Calculated properties

compound & case & method & remark & result \\
\hline
gaseous PtMe2 & name: dimethylplatinum & ωB97M-V//ωB97X-D3(BJ) & not checked against measurements & vertical ionisation energy (VIE) 8.32 eV; first adiabatic ionization energy 8.29 eV; adiabatic electron affinity E$_{ea}$ 0.95 eV \\
gaseous AlO2 & name: aluminium dioxide & ωB97M-V//ωB97X-D3(BJ) & not checked against measurements & vertical ionisation energy (VIE) 10.32 eV; vertical EA 3.99 eV; adiabatic electron affinity E$_{ea}$ 4.16 eV; anion VDE 4.32 eV \\